{"formula": "a-In-Zn-O (cation ratio In:Zn = 2:1)", "case": "O atom (neighbours In at 2.14 Å (which has 5 O), In at 2.17 Å (6 O), In at 2.19 Å (5 O), In at 2.25 Å (5 O); 2.91 Å from the defect) at an O vacancy (charge +2; the missing O was bonded to 2 In and 2 Zn; nearest metals Zn at 2.0 Å, In at 2.2 Å, Zn at 2.3 Å, In at 2.4 Å and In at 3.6 Å)", "xc": "LAK on r²SCAN geometries", "remark": "such values missed their lab check; a learned potential made the glass; includes a lasting rearrangement of the glass; the sign means little, as η is near 1", "NQCC C_Q for ¹⁷O [MHz]": 2.59, "quadrupolar asymmetry": 0.92}
{"formula": "a-In-Ga-O (cation ratio In:Ga = 1:2)", "case": "O atom (bonded to 3 Ga at 1.83 to 1.92 Å), defect-free, melt-quenched sample 5", "xc": "r²SCAN", "remark": "such values missed their lab check; a learned potential made the glass", "NQCC C_Q for ¹⁷O [MHz]": 4.93, "quadrupolar asymmetry": 0.78}
{"formula": "amorphous In-Ga-Zn oxide (In:Ga:Zn = 2:3:1)", "case": "O atom (bonded to 2 In, 1 Ga and 1 Zn; 3.08 Å from the defect) at an O vacancy (charge 0; the missing O was bonded to 1 In and 2 Ga; nearest metals In at 1.6 Å, Ga at 1.8 Å, Ga at 2.1 Å, In at 2.9 Å and In at 3.6 Å)", "xc": "LAK on r²SCAN geometries", "remark": "such values missed their lab check; a learned potential made the glass; the sign means little, as η is near 1", "NQCC C_Q for ¹⁷O [MHz]": 2.09}
{"formula": "a-In-Ga-O (cation ratio In:Ga = 1:5)", "case": "O atom (bonded to 1 In and 2 Ga; 3.52 Å from the defect) at interstitial H (charge +1; as a hydroxyl; nearest metals Ga at 2.3 Å, Ga at 2.5 Å, In at 2.8 Å, Ga at 2.8 Å and In at 3.3 Å)", "xc": "LAK on r²SCAN geometries", "remark": "such values missed their lab check; a learned potential made the glass; includes a lasting rearrangement of the glass", "NQCC C_Q for ¹⁷O [MHz]": 3.94}
{"formula": "a-Ga-Zn-O (cation ratio Ga:Zn = 2:1)", "case": "O atom (bonded to 1 Ga and 3 Zn; 3.03 Å from the defect) at an O vacancy (charge 0; the missing O was bonded to 2 Ga and 2 Zn; nearest metals Zn at 1.6 Å, Zn at 1.6 Å, Ga at 1.9 Å, Ga at 2.5 Å and Ga at 3.5 Å)", "xc": "HSE06 on r²SCAN geometries", "remark": "such values missed their lab check; a learned potential made the glass", "NQCC C_Q for ¹⁷O [MHz]": -1.57}
{"formula": "a-Ga-Zn-O (cation ratio Ga:Zn = 1:1)", "case": "O atom (bonded to 2 Ga and 2 Zn at 1.88 to 2.22 Å), defect-free, melt-quenched sample 4", "xc": "HSE06 on r²SCAN geometries", "remark": "such values missed their lab check; a learned potential made the glass", "NQCC C_Q for ¹⁷O [MHz]": -3.28}
{"formula": "a-In-Ga-O (cation ratio In:Ga = 3:1)", "case": "O atom (bonded to 2 In and 1 Ga; 3.58 Å from the defect) at interstitial H (charge -1; as a hydroxyl; nearest metals In at 2.4 Å, Ga at 2.6 Å, In at 2.6 Å, In at 2.7 Å and In at 2.8 Å)", "xc": "r²SCAN", "remark": "such values missed their lab check; a learned potential made the glass; it may ionize in a larger cell; metals trap two of the electrons, and in HSE06 such forms are almost never as stable as charge +1", "NQCC C_Q for ¹⁷O [MHz]": 4.36, "quadrupolar asymmetry": 0.33}
{"formula": "amorphous Ga-Zn oxide (Ga:Zn = 1:2)", "case": "O atom (bonded to 1 Ga and 2 Zn; 3.69 Å from the defect) at an O vacancy (charge +2; the missing O was bonded to 2 Ga and 2 Zn; nearest metals Zn at 2.1 Å, Ga at 2.2 Å, Ga at 2.5 Å, Zn at 2.6 Å and Zn at 3.1 Å)", "xc": "HSE06 on r²SCAN geometries", "remark": "such values missed their lab check; a learned potential made the glass; includes a lasting rearrangement of the glass", "NQCC C_Q for ¹⁷O [MHz]": 5.19}
{"formula": "a-In-Zn-O (cation ratio In:Zn = 5:1)", "case": "O atom (bonded to 4 In at 2.08 to 2.30 Å), defect-free, melt-quenched sample 4", "xc": "r²SCAN", "remark": "such values missed their lab check; a learned potential made the glass", "NQCC C_Q for ¹⁷O [MHz]": -2.55, "quadrupolar asymmetry": 0.26}
{"formula": "amorphous multicomponent oxide with In, Ga and Zn cations in a mole ratio of 3:2:1", "case": "O atom (of a hydroxyl; neighbours Ga at 1.96 Å (which has 5 O), Ga at 1.98 Å (3 O), In at 2.42 Å (5 O); H at 1.019 Å; 1.02 Å from the defect) at interstitial H (charge -1; as a hydroxyl; nearest metals Ga at 2.3 Å, In at 2.5 Å, Ga at 2.5 Å, In at 2.6 Å and In at 2.9 Å)", "xc": "HSE06 on r²SCAN geometries", "remark": "such values missed their lab check; a learned potential made the glass; metals trap two of the electrons, and in HSE06 such forms are almost never as stable as charge +1; includes a lasting rearrangement of the glass", "NQCC C_Q for ¹⁷O [MHz]": -3.30, "quadrupolar asymmetry": 0.70}
{"formula": "amorphous In-Ga-Zn oxide (In:Ga:Zn = 1:4:1)", "case": "O atom (bonded to 1 In, 1 Ga and 1 Zn; 2.42 Å from the defect) at interstitial H (charge +1; as a hydroxyl; nearest metals Ga at 2.3 Å, In at 2.8 Å, Ga at 3.0 Å, Zn at 3.1 Å and Ga at 3.2 Å)", "xc": "LAK on r²SCAN geometries", "remark": "such values missed their lab check; a learned potential made the glass; includes a lasting rearrangement of the glass", "NQCC C_Q for ¹⁷O [MHz]": 3.13}
{"formula": "amorphous multicomponent oxide with In, Ga and Zn cations in a mole ratio of 2:1:3", "case": "O atom (bonded to 2 In and 2 Zn at 2.00 to 2.16 Å), defect-free, melt-quenched sample 7", "xc": "r²SCAN", "remark": "such values missed their lab check; a learned potential made the glass", "NQCC C_Q for ¹⁷O [MHz]": 2.94, "quadrupolar asymmetry": 0.22}
{"formula": "a-Ga-Zn-O (cation ratio Ga:Zn = 5:1)", "case": "O atom (bonded to 2 Ga and 1 Zn; 2.42 Å from the defect) (the higher in coupling of 2 such) at interstitial H (charge -1; as a hydroxyl; nearest metals Ga at 2.5 Å, Zn at 2.6 Å, Ga at 2.7 Å, Zn at 2.8 Å and Ga at 3.0 Å)", "xc": "HSE06 on r²SCAN geometries", "remark": "such values missed their lab check; a learned potential made the glass; metals trap two of the electrons", "NQCC C_Q for ¹⁷O [MHz]": 5.07}
{"formula": "amorphous In-Ga oxide (In:Ga = 1:1)", "case": "O atom (bonded to 2 In and 2 Ga at 1.91 to 2.32 Å), defect-free, quenched sample 8", "xc": "HSE06 on r²SCAN geometries", "remark": "such values missed their lab check; a learned potential made the glass", "NQCC C_Q for ¹⁷O [MHz]": 3.37}
{"formula": "amorphous multicomponent oxide with In, Ga and Zn cations in a mole ratio of 1:3:6", "case": "O atom (bonded to 1 In and 3 Zn; 2.87 Å from the defect) at an O vacancy (charge +2; the missing O was bonded to 2 Ga and 1 Zn; nearest metals Ga at 2.0 Å, Zn at 2.5 Å, Zn at 3.1 Å, Ga at 3.2 Å and Zn at 3.4 Å)", "xc": "LAK on r²SCAN geometries", "remark": "such values missed their lab check; a learned potential made the glass; includes a lasting rearrangement of the glass", "NQCC C_Q for ¹⁷O [MHz]": -1.74}
{"formula": "a-In-Zn-O (cation ratio In:Zn = 1:5)", "case": "O atom (bonded to 4 Zn; 2.49 Å from the defect) at an O vacancy (charge +2; the missing O was bonded to 1 In and 3 Zn; nearest metals Zn at 2.2 Å, In at 2.3 Å, Zn at 2.3 Å, Zn at 2.5 Å and Zn at 3.3 Å)", "xc": "HSE06 on r²SCAN geometries", "remark": "such values missed their lab check; a learned potential made the glass", "NQCC C_Q for ¹⁷O [MHz]": 1.47}